Simulation summary

With ωB97M-V/C-PCM//B3LYP-D4, we obtain for the aqueous oxidation of the Si-Si bond of SiF3-SiH2PH2 (a cluster model of phosphorus-doped silicon) by H2O2 (3 additional explicit water molecules, 1 M etchant, stepwise oxidation) (remark: this method missed its lab check; in ωB97M-V/SMD it lies below a neighboring minimum, so is no barrier from that side) a ΔG of TS2 vs. separated reactants (H transfer, 25 °C) of 35.4 kJ/mol.

Calculations on the point defect La(Pt) in platinum dialuminide (Fm-3m) with PBEsol on r2SCAN geometries (remark: not checked against measurements) yield a solution energy of La relative to bulk La and bulk Pt of 3.45 eV.